First-principles data

SevenNet-l3i5 (machine-learned potential) gives TaPd [P4/mmm] a bulk modulus K of 206 GPa.